{"compound": "clean Ta(110)", "system": "ordered monolayer of the phosphonic acid C6H7O3P (R-PO(OH)2 → RPO3* + H2, R = phenyl), molecular coverage 4.35 nm⁻², 2 per periodic cell", "method": "rev-vdW-DF2", "remark": "not checked against measurements", "per-molecule reaction energy ΔEr (from the uncoated surface and gaseous reactant, ΔEr < 0 favorable) [eV]": -4.24, "grafting energy per unit area from the vapour onto the ungrafted surface (negative = favourable) [eV/nm²]": -18.4, "work function of the surface without the monolayer [eV]": 4.99}
{"compound": "Ti2AlC", "space_group": "P63/mmc", "system": "Ar migration by the interstitial mechanism, on the way Ar takes a site of Al and pushes that atom out, in the slowest direction, along [001]", "method": "r2SCAN+rVV10 + harmonic transition-state theory on rescaled r2SCAN geometries and vibrations", "remark": "not checked against measurements; one hop wasn't confirmed by a DFT saddle, so a barrier may be higher; a lower path may have been missed; most of the impurity would be trapped at vacancies, so a measured diffusivity would be lower", "common logarithm of the diffusion constant in m² s⁻¹ at 100 °C": -87.3, "common logarithm of the diffusion constant in m² s⁻¹ at 400 °C": -50.7, "common logarithm of the diffusion constant in m² s⁻¹ at 800 °C": -33.8, "activation energy for diffusion from the Arrhenius slope at 400 °C [eV]": 6.08, "log10 of the diffusion pre-exponential factor D0 (m²/s) at 400 °C": -5.2}
{"compound": "amorphous GaZnO_x (Ga/Zn = 2/1)", "system": "Ga atom (bonded to 4 O; 2.34 Å from the defect) at an O vacancy (charge +2; the missing O was bonded to 2 Ga and 2 Zn; nearest metals Ga at 2.1 Å, Ga at 2.3 Å, Zn at 2.4 Å, Zn at 2.7 Å and Ga at 3.6 Å)", "method": "r2SCAN", "remark": "not checked against measurements; a learned potential made the glass; without the cell's charged background, about 0.2 eV higher per unit of positive charge; with the core hole its sign may differ", "initial-state Ga 1s binding energy relative to the average for gallium in the defect-free film [eV]": 0.51, "initial-state Ga 1s core-level binding energy shift relative to the same atom in the defect-free structure [eV]": 0.40}
{"compound": "the gas-phase protolysis W(OH)3Br2 + H2O → W(OH)4Br + HBr", "method": "r2SCAN-D4//ωB97X-D3(BJ)", "remark": "the same calculation in ωB97M-V missed its lab check on transition metals' reaction enthalpies; strong spin-orbit coupling is left out", "ΔrH(298 K) [kJ mol⁻¹]": 14.4}
{"compound": "isolated Mo atom on a WSe2 monolayer under 1.5% in-plane biaxial tensile strain", "method": "rev-vdW-DF2", "remark": "the same calculation in r2SCAN+rVV10 missed its lab check on barriers; a closer site of lower spin may have been missed", "Ed (hopping, easiest direction) [eV]": 0.129}
{"compound": "Al(CH3)2 on Al/Sc-terminated Al3Sc(111) with preadsorbed Cp (3.0 nm⁻²)", "system": "surface cell area 2.03 nm²", "method": "r2SCAN+rVV10//rev-vdW-DF2", "remark": "the same calculation in rev-vdW-DF2 missed its lab check on clean surfaces; the surface itself rearranges; may include a further rebuilding of the surface", "E_f [reference phases: Al(s), CH4(g), H2(g)] [eV]": 0.64}
{"compound": "Ge(001)-2x1:Cl", "system": "reaction P(SiH3)3(g) + Cl* → P(SiH3)2* + SiH3Cl(g) (exchange with a surface group; the two bonds swap partners) at a surface Ge atom, 2.56 nm² surface cell", "method": "HSE06-D3(BJ)//r2SCAN+rVV10", "remark": "not checked against measurements; includes a rearrangement after desorption", "ΔE_des of the gaseous product [eV]": -0.05}
{"compound": "o-HfO2", "space_group": "#29", "system": "tungsten substituting for hafnium, charge -1, spin 3/2, about C1 symmetry, nucleus: O with 3 Hf at 2.10 to 2.23 Å and 1 W at 2.23 Å, 2.23 Å from the atom with the most spin", "method": "r2SCAN on HSE06 geometries", "remark": "the electron may be partly the host's own", "oxygen-17 quadrupole coupling constant (QCC) [MHz]": -1.78, "N↑ − N↓ in the atom's Voronoi cell [electrons]": 0.072}
{"compound": "amorphous GaZnO_x (Ga/Zn = 1/5)", "system": "O atom (bonded to 1 Ga and 3 Zn; 3.87 Å from the defect) at an O vacancy (charge 0; the missing O was bonded to 1 Ga and 3 Zn; nearest metals Ga at 1.5 Å, Zn at 1.6 Å, Zn at 2.7 Å, Zn at 2.8 Å and Zn at 3.1 Å)", "method": "LAK on r2SCAN geometries", "remark": "such values missed their lab check; a learned potential made the glass", "¹⁷O quadrupole coupling constant (C_Q) [MHz]": 2.72}
{"compound": "HCOOH* → COOH* + H* on Rh(111) already carrying 3.0 × 10¹⁴ PF3/cm²", "system": "surface cell area 1.01 nm²", "method": "r2SCAN+rVV10//rev-vdW-DF2", "remark": "the same calculation in rev-vdW-DF2 missed its lab check on clean surfaces' barriers; the slab's lower magnetic state isn't used; the clean surface's value is doubtful", "change in transition-state energy from the clean surface, with both energies relative to the gas [eV]": -0.12}
{"compound": "polar o-ZrO2 co-doped on the cation sublattice with Sc (6.25%) and W (3.12%)", "system": "zero stress, single Zr29Sc2WO64 SQS, single domain, axis 1 ∥ long axis, axis 3 ∥ P (fluorite reference)", "method": "r2SCAN", "remark": "not checked against measurements", "C11 [GPa]": 319, "C22 [GPa]": 374, "C33 [GPa]": 370, "C23 [GPa]": 119, "C13 [GPa]": 87, "C12 [GPa]": 119}
{"compound": "amorphous GeSe2 network", "system": "reaction Se-Se + HCl → Se-Cl + H-Se of one molecule with one Se-Se bond, at one 2.34 Å bond picked for a low transition state and for a low product, with the attacked Se bonded to 1 Se and 1 Ge, and the leaving Se to 1 Se and 1 Ge at an angle of 101° to the bond, in the product", "method": "r2SCAN+rVV10", "remark": "a learned potential made the glass; the attacked bond doesn't fully break", "net atomic charge on the attacked Se (Bader) [e]": 0.01, "leaving Se Bader charge [e]": -0.12, "Bader effective charge of the Cl atom originating from the molecule [e]": -0.44, "AIM charge on the hydrogen atom being transferred [e]": -0.02}
{"compound": "Co", "space_group": "Fm-3m", "system": "(401) surface, unreconstructed, vicinal to (100)", "method": "PBEsol", "remark": "not checked against measurements", "work function φ [eV]": 4.52, "measured": "Co (fcc, Fm-3m): work function = 5 eV"}
{"compound": "amorphous oxide with a metal composition of In:Ga:Zn = 2:1:2", "system": "interstitial H (charge -1)", "method": "r2SCAN", "remark": "not checked against measurements; a learned potential made the glass; with the core hole its sign may differ; some sites aren't minima in HSE06; some sites include a lasting rearrangement of the glass; most sites probably have a lower form", "scatter (1σ) of the initial-state O 1s binding-energy shift among 28 sites, each averaged over the O within 4 Å of the defect, relative to the same atoms without it [eV]": 0.09}
{"compound": "H3O⁺-assisted cleavage of the Si-Si bond in the silicon model cluster SiH(SiH3)(OH)-SiH3 by HF in water", "system": "3 extra explicit H2O, [preassociated etchant] = 1 M, associative mechanism", "method": "ωB97M-V/SMD//B3LYP-D4", "remark": "this method missed its lab check", "product complex (PC) electronic energy relative to infinitely separated reactants [kJ mol⁻¹]": -151.9}
{"compound": "beta-Ga2O3", "space_group": "#12", "system": "pair made of beryllium substituting for gallium and hafnium substituting for gallium, charge 0, at a 6-fold site of Ga and a 4-fold site of Ga, C1 symmetry, atom: the defect's Be, with 4 O as neighbours", "method": "PBEsol at r2SCAN's lattice", "ωE (stiffest axis, all other atoms clamped) [1/cm]": 688}
{"compound": "rock-salt MgO", "system": "pair made of nitrogen substituting for oxygen and a missing magnesium atom, charge -1, spin 1, about C2v symmetry, nucleus: O with 6 Mg at 2.09 to 2.11 Å, 3.01 Å from the atom with the most spin, mean of 2 alike", "method": "r2SCAN on HSE06 geometries", "remark": "in a test radical the isotropic part was over 25% off the all-electron value", "¹⁷O isotropic hyperfine coupling constant [MHz]": 1.74, "anisotropic ¹⁷O hyperfine coupling constant b (A∥ = a + 2b) [MHz]": -0.10}
{"compound": "gas-phase ligand-exchange reaction TiH2Cl2 + AlH3 → TiH3Cl + AlH2Cl", "method": "PBE0-D3(BJ)//ωB97X-D3(BJ)", "remark": "not checked against measurements", "ΔrH(298 K) [kJ mol⁻¹]": 46.9}
{"compound": "amorphous GaZnO_x (Ga/Zn = 1/2)", "system": "Zn atom (bonded to 4 O; 3.56 Å from the defect) at an O vacancy holding two H (charge +2; as one H on metal and a hydroxyl; the missing O was bonded to 1 Ga and 3 Zn; nearest metals Zn at 1.7 Å, Zn at 2.0 Å, Zn at 2.9 Å, Ga at 3.0 Å and Zn at 3.1 Å)", "method": "r2SCAN", "remark": "not checked against measurements; a learned potential made the glass; includes a lasting rearrangement of the glass; without the cell's charged background, about 0.2 eV higher per unit of positive charge; with the core hole its sign may differ", "initial-state Zn 1s binding energy relative to the average for zinc in the defect-free film [eV]": -0.18, "initial-state Zn 1s core-level binding energy shift relative to the same atom in the defect-free structure [eV]": -0.06}
{"compound": "the reaction Si3H8* → SiH3SiH2* + SiH3* on Si-terminated MnP-type RhSi(011) (axes b < a < c) precovered with 4.4 CH2CHCH2 per nm²", "system": "1.58 nm² cell", "method": "rev-vdW-DF2", "remark": "not checked against measurements; the layer rearranges into a higher form than its reference, and a lower one may exist", "ΔEr (each adsorbed species calculated separately) [eV]": -1.27}
{"compound": "baddeleyite (O2Zr)", "system": "pair made of carbon substituting for oxygen and gallium substituting for zirconium, charge 0, spin 1/2, on the O site with 3 Zr at a mean 2.09 Å, about C1 symmetry, nucleus: O with 4 Zr at 2.13 to 2.36 Å, 2.81 Å from the atom with the most spin", "method": "r2SCAN on HSE06 geometries", "remark": "this charge is never the stable one", "oxygen-17 quadrupole coupling constant (QCC) [MHz]": -1.12, "N↑ − N↓ in the atom's Voronoi cell [electrons]": 0.018}
{"compound": "hexagonal La2O3", "space_group": "P-3m1", "system": "C on O's site, net spin 0 μB at charge +4 and 1 μB at charge +3, in a metastable form at charge +4", "method": "HSE06", "remark": "one charge is never the lowest (negative U); such values missed their lab check", "emission linewidth at 0 K for electron capture by the +4 charge state [eV]": 0.49}
{"compound": "S-for-Ni substitution at the coincidence-site-lattice interface of NiSi2(111) (Si-terminated) and TaN(0001) (WC-type, Ta-terminated)", "system": "most stable solute position, Γ = 1/0.88 atoms/nm², 7:12 interface supercell, twisted by 10.9°, TaN lattice strained -1% and -1%", "method": "r2SCAN", "remark": "an idealized interface, with no sites tried inside the TaN", "smallest S-Ta spacing around the S solute [angstrom]": 2.38, "smallest S-Si spacing around the S solute [angstrom]": 2.40, "smallest S-N spacing around the S solute [angstrom]": 3.13, "smallest S-Ni spacing around the S solute [angstrom]": 3.13, "Bader partial charge of the S impurity atom [e]": -1.20, "Voronoi volume of the S solute [Å^3]": 15.1}
{"compound": "reaction H2* + Cl* → HCl* + H* on Ni/Si-terminated NiSi(010) (axes b < a < c)", "method": "optB88-vdW//rev-vdW-DF2", "remark": "the same calculation in rev-vdW-DF2 missed its lab check", "activation energy relative to the separately adsorbed reactants [eV]": 0.87}
{"compound": "surface decomposition of HCHO* to CH2* + O* on the Al termination of Ni2Al3(10-11)", "method": "harmonic transition-state theory on optB88-vdW//rev-vdW-DF2", "remark": "the same calculation in rev-vdW-DF2 missed its lab check on barriers", "log10 of the forward rate constant in s⁻¹ at 200 °C": 5.8, "log10 of the forward rate constant in s⁻¹ at 300 °C": 7.2, "log10 of the forward rate constant in s⁻¹ at 400 °C": 8.2, "log10 of the backward rate constant in site⁻¹ s⁻¹ at 300 °C and unit coverages": -8.7, "base-10 logarithm of the reactive sticking coefficient at 300 °C": 0.0}
{"compound": "wurtzite AlN", "system": "arsenic substituting for aluminum, net spin moment: 1 μB for charge -1, 0 μB for charge -2", "method": "DD-r2SCAN", "remark": "one charge is never the lowest (negative U); such values missed their lab check", "vertical PL energy, conduction band electron captured by the defect at q = -1 [eV]": 0.57, "optical ionization energy (vertical) for electron detrapping from charge -2 [eV]": 2.58, "vertical emission energy for radiative capture of a hole by the defect in charge state -2 [eV]": 4.06, "optical ionization energy (vertical) for hole detrapping from charge -1 [eV]": 6.08}
{"compound": "SiO2 on fully relaxed (001) Si0.25Ge0.75", "system": "O atom (bonded to 2 Si at 1.61 to 1.63 Å with an angle of 138°; 3.3 Å from the defect's centre; 1.4 Å into the amorphous SiO2 from the interface) at a Ge dangling bond (backed by two Si and one Ge) (charge 0; spin moment 1 μB; 0.9 Å into the Si0.25Ge0.75 from the interface) in a stack", "method": "HSE06", "remark": "one small model of the interface; the alloy is an ordered stand-in", "IAO-derived net atomic charge q(O) in the ground state [e]": -0.91}
{"compound": "GaN(0001) slab with a mixed top termination of 75% Ga–OH and 25% Ga–H2O", "system": "surface O atom (bonded to H and Ga; accepting 2 H bonds from O, donating an H bond to F; 0.1 Å below the adsorbate-free surface's top heavy atom) beside reacted MoF6 (turned into F6MoO (with O from the slab, on Ga)), surface coverage 0.95 nm⁻²", "method": "PBEsol ΔSCF on r2SCAN+rVV10 geometries", "remark": "its lab check passed, but had no case like this; the slab has an unscreened polarization field; the surface is metastable, as it has a lower form; the slab's own field lowers the top's lines by roughly 0.2 eV against the substrate's; other products may be lower", "O 1s binding energy (referenced to the vacuum level of the adsorbate-free surface, calibrated to one measured line) [eV]": 536.14}
{"compound": "unsupported 6-cation-layer slab model of the rutile (P42/mnm) TiO2 (110) surface", "system": "2x1 cell, bare film, Sr-doped at 1 Ti sites with 1 O vacancy, cell area 38 Å², dopants in the 2nd cation layer", "method": "one-shot HSE06 on r2SCAN+rVV10 orbitals and geometries", "remark": "not checked against measurements; one-shot gaps come out too wide in this compound; the k-mesh can miss a band edge", "electron affinity (E_vac − EC), near-dopant face [eV]": 4.75, "electron affinity of the far surface [eV]": 4.41, "computed Eg (counting any surface states) [eV]": 3.95}
{"compound": "MoCl4* + H* → MoCl3* + HCl* on Mo/Si-terminated tetragonal MoSi2(110)", "method": "harmonic transition-state theory on RPBE//rev-vdW-DF2", "remark": "the path's real top is probably higher; only an estimate, as no saddle converged", "log10 of the forward reaction rate per site in s⁻¹ at unit coverages and 200 °C": -0.2, "log10 of the forward reaction rate per site in s⁻¹ at unit coverages and 300 °C": 2.5, "log10 of the forward reaction rate per site in s⁻¹ at unit coverages and 400 °C": 4.3, "log10 of the backward rate constant in site⁻¹ s⁻¹ at 300 °C and unit coverages": 13.0}
{"compound": "monoclinic (P21/c) ZrO2 with Y on 6.25% of cation sites and Cl on 3.12% of anion sites", "system": "fully relaxed, single Zr30Y2O62Cl2 SQS", "method": "r2SCAN+rVV10", "remark": "not checked against measurements", "Hill-averaged bulk modulus [GPa]": 165, "G_VRH [GPa]": 91}
{"compound": "amorphous oxide with a metal composition of In:Ga:Zn = 1:4:1", "system": "O atom (bonded to 1 In and 2 Ga at 1.84 to 2.09 Å), sample 4, generated by quenching, no defect introduced", "method": "HSE06 on r2SCAN geometries", "remark": "such values missed their lab check; a learned potential made the glass", "¹⁷O quadrupole coupling constant (C_Q) [MHz]": 5.52}